First-principles data

DFT-LDA gives Pb substituting for Sb in BaSrAgSb [F-43m] (1 in 8) (remark: doubtful: it includes the strain energy of another functional's geometry) an energy of substitution of 0.9 eV.
r²SCAN predicts that a Fe_Al center (site 1 of 2) in Al3Ru5Ti2 [P-1, no. 2] (1 in 9) has an energy of substitution of 1.6 eV.